First-principles data

Nd5Zr3Ni16As12 (space group P-62m) was studied in r²SCAN, where its states at the Fermi level per eV per atom of its element (Nd 5d) equals 0.28, its states at the Fermi level per eV per atom of its element (Zr 4d) equals 0.67, its states at the Fermi level per eV per atom of its element (Ni 3d) equals 0.65, its states at the Fermi level per eV per atom of its element (As 4s) equals 0.011 and its states at the Fermi level per eV per atom of its element (As 4p) equals 0.28.

Within r²SCAN, L13 Pt3Cu is found to have a states at the Fermi level per eV per atom of its element (Pt 5d) of 0.82 and a states at the Fermi level per eV per atom of its element (Cu 3d) of 0.17.

orthorhombic intermetallic Ba3RhZn (space group #59) was studied in r2SCAN+rVV10, where its states at the Fermi level per eV per atom of its element (Ba 5d) equals 1.18, its states at the Fermi level per eV per atom of its element (Rh 4d) equals 0.37 and its states at the Fermi level per eV per atom of its element (Zn 3d) equals 0.009.

Within r²SCAN, Ti6ZnAl5 (space group Cmmm) is found to have a states at the Fermi level per eV per atom of its element (Ti 3d) of 0.71, a states at the Fermi level per eV per atom of its element (Zn 3d) of 0.017 and a states at the Fermi level per eV per atom of its element (Al 3p) of 0.16.